formula; space group; system; theory; remark; result
tetragonal ordered Mg0.5Zn0.5Se; P-4m2, no. 115; Sn replacing Se, ordered alloy; r²SCAN+rVV10; this charge state isn't settled; "Bader charge of the Sn atom in charge state +4 0.89 e; Bader charge of the Sn atom in charge state +3 0.50 e; Bader charge of the Sn atom in charge state +1 -0.28 e; Bader charge of the Sn atom in charge state 0 -0.65 e; Bader charge of the Sn atom in charge state -1 -1.03 e"
cubic ordered Mg0.25Zn0.75Se; P-43m, no. 215; Sn replacing Mg, ordered alloy; r²SCAN; -; "Bader charge of the Sn atom in charge state +2 1.31 e; Bader charge of the Sn atom in charge state +1 1.07 e; Bader charge of the Sn atom in charge state 0 0.91 e"
fluorinated rutile SnO2(110), with 9.3 F per nm²; -; top Sn atom (originally bonded to 5 O and 1 F) carrying 2 CF3COO (the surface has 2 F fewer), 1.29 nm² cell; r²SCAN+rVV10; "a state may be metastable; sensitive to the slab's thickness"; "QTAIM charge of the Sn atom 2.64 e; total net charge on the ligands (Bader) -1.27 e; outward relaxation of the Sn atom 0.15 Å; bond length from the Sn atom to its nearest bonded surface atom 2.07 Å; number of remaining Sn–surface bonds 5"
cubic ordered In0.25Al0.75As; P-43m, no. 215; Sn replacing In, ordered alloy; r²SCAN; -; "Bader charge of the Sn atom in charge state +1 0.86 e; Bader charge of the Sn atom in charge state 0 0.74 e"